Calculated properties

With hybrid DFT (HSE06), we obtain for the Si_{Hf}–Si_{Hf} center in ferroelectric orthorhombic hafnium oxide (charge -1, spin 1/2, about C1 symmetry, nucleus: O with 3 Hf at 2.05 to 2.19 Å, 2.74 Å from the atom with the most spin) (remark: this charge is never the stable one; the electron may be partly the host's own) a ¹⁷O Fermi contact term of -19.6 MHz, an anisotropic part b of the ¹⁷O hyperfine interaction (A∥ = a_iso + 2b) of -3.25 MHz, a nuclear quadrupole coupling constant of ¹⁷O of 1.90 MHz, an EFG asymmetry parameter η of 0.78, a Voronoi atomic spin population ρ of 0.033 electrons and a s-projected spin magnetization within the atom's PAW sphere of 0.002 electrons.